rev-vdW-DF2 gives a bilayer of α-In2Se3-type In2S3 (fourfold side up) on α-In2Se3-type In2S3 (fourfold side down) in AbBcA CaBbC stacking (stacking listed bottom to top, anions in uppercase) (remark: not checked against measurements; sensitive to the choice of valence shells) an energy relative to AbBcA BcAaB stacking of 8.68 meV per unit cell and an interlayer spacing between the facing atomic planes of 2.934 Å.
DFT (LDA) predicts that a bilayer of α-In2Se3-type Ga2S3 (fourfold side up) on α-In2Se3-type Ga2S3 (fourfold side down) midway between AbBcA BcAaB and AbBcA CaBbC stacking (stacking listed bottom to top, anions in uppercase) (remark: not checked against measurements) has an energy relative to AbBcA BcAaB stacking of 20.04 meV per unit cell and an interlayer spacing between the facing atomic planes of 3.101 Å.